DFT results

PBEsol run on ScZrN (space group P3m1) (remark: without LO-TO splitting) finished: ω_max(Γ) = 509 cm⁻¹
HSE06 run on CoPt3 (space group C2/m) finished: speed of sound (longitudinal, polycrystalline) = 4.359 km/s, polycrystalline shear wave velocity = 2.210 km/s, θD^el = 301.0 K
r²SCAN run on W5GeSi4 (space group P4/mmm) finished: density = 12.90 g/cm³, average nearest-neighbor distance ⟨dNN⟩ = 2.636 Å, lattice parameter along the a axis = 3.053 Å, c-axis lattice parameter = 15.25 Å, average distance from the W site to its first coordination shell = 2.743 Å
PBEsol run on MoW3C4 (space group Cm) finished: density = 13.21 g/cm³, average nearest-neighbor distance ⟨dNN⟩ = 2.122 Å, lattice parameter along the a axis = 6.041 Å, b = 5.937 Å, c-axis lattice parameter = 5.105 Å, conventional-cell β = 107.3 °